Crystal; Space group; experiment; Functional; ν of the strongest IR band [cm-1]; Intensity of the strongest IR band [km/mol]; sum of IR intensities [km/mol]; Largest ωLO among the polar modes [cm-1]
RbCrO3Cl; P2_1/c; -; r²SCAN; 1005; 499; 1456; 1045
6H-perovskite Ba3ErRu2O9; -; -; r2SCAN and HSE06; 604; 4148; 16530; 733
CaCO3; P321; -; r²SCAN; 1410; 2624; 3790; 1560
SrCaMg2F8; I-4; -; r²SCAN; 502; 962; 3044; 601
Ca3(BO3)2; Pnnm; -; r²SCAN; 1248; 2302; 7924; 1369
MgS; P63mc; MgS (NaCl type, Fm-3m): zone-centre LO phonon 430 cm⁻¹; r²SCAN; 338; 408; 760; 434
OsSbSe; P21/c; -; r²SCAN; 199; 244; 1052; 285
CuGeTeO6; C2/c; -; r2SCAN and HSE06; 556; 1170; 5866; 764
Co(O2)F2; P2/c; -; r2SCAN+U+rVV10 and HSE06; 358; 241; 587; 1586
LiErSe2; R-3m; -; r²SCAN; 154; 809; 1562; 319
CaLa2CrO6; P-1; -; r2SCAN+U and HSE06; 323; 1175; 11260; 717
SrLaAuSe3; Cmcm; -; r2SCAN+rVV10 and r2SCAN; 128; 333; 1295; 197